First-principles data

* SnPtS$_{2}$Se$_{2}$ [#156]: rVV10 formation energy -0.38 eV/atom
* La$_{2}$SbO$_{2}$ [#139]: HSE06 formation energy -2.82 eV/atom
* ordered ZnSn$_{0.5}$Ge$_{0.5}$O$_{3}$ [#146]: r²SCAN+rVV10 formation energy -1.80 eV/atom
* ErRh2PtB [P4/mmm]: PET-OMat-S (machine-learned potential) formation energy -0.87 eV/atom
* Cs2CaCdSb2 [P-4m2]: N12 formation energy -0.51 eV/atom
* ordered Rb$_{0.2}$Cs$_{0.8}$F [#12]: r²SCAN+rVV10 formation energy -2.92 eV/atom
* RbLiTeCl$_{6}$ [#149]: PBEsol+D3 (remark: doubtful: it relaxed to a cell whose proportions differ from the given one's by over 8%) formation energy -1.43 eV/atom
* Co$_{2}$AlGe [#123]: RPA@PBEsol (remark: doubtful: it includes the strain energy of another functional's geometry) formation energy -0.25 eV/atom
* BaLaCoO$_{4}$ [#107]: mBEEF formation energy -2.63 eV/atom
* Cs2NaP [P63/mmc]: LDA (remark: doubtful: it relaxed to a cell whose proportions differ from the given one's by over 8%) formation energy -0.33 eV/atom
* ordered AgZnAl$_{0.5}$Ga$_{0.5}$Te$_{3}$ [#1]: LDA (remark: doubtful: it includes the strain energy of another functional's geometry) formation energy -0.26 eV/atom
* TiNbAl$_{2}$ [#123]: r2SCAN formation energy -0.44 eV/atom
* BTeF [#38]: PBEsol+D3(BJ) (remark: doubtful: it relaxed to a cell whose proportions differ from the given one's by over 8%) formation energy -0.83 eV/atom
* Ba$_{2}$Mg$_{2}$As$_{2}$O [#139]: r2SCAN formation energy -1.64 eV/atom
* Pt$_{3}$SSe$_{5}$ [#156]: HSE06+D3(BJ) (remark: doubtful: it relaxed to a cell whose proportions differ from the given one's by over 8%) formation energy -0.47 eV/atom
* barium platinate [P6_3mc]: SCAN+rVV10 formation energy -1.86 eV/atom
* Ti$_{3}$Cu$_{2}$Zn [#123]: AM05 (remark: doubtful: it includes the strain energy of another functional's geometry) formation energy -0.08 eV/atom
* TaV3Pt4 [I4/mmm]: PBEsol formation energy -0.60 eV/atom
* TaNb$_{2}$WP$_{4}$ [#25]: OFR2 formation energy -0.87 eV/atom
* RbAuO2 [Cmcm]: SevenNet-l3i5 (machine-learned potential) formation energy -0.80 eV/atom
* MgCu2GeTe3Se [Cm]: SCAN (remark: doubtful: it includes the strain energy of another functional's geometry) formation energy -0.35 eV/atom
* Ta$_{3}$CN$_{2}$ [#38]: vdW-DF2 formation energy -0.87 eV/atom
* ordered CdS$_{0.2}$Se$_{0.8}$ [#82]: BEEF-vdW formation energy -0.63 eV/atom
* ScZr$_{3}$C [#221]: LDA formation energy -0.29 eV/atom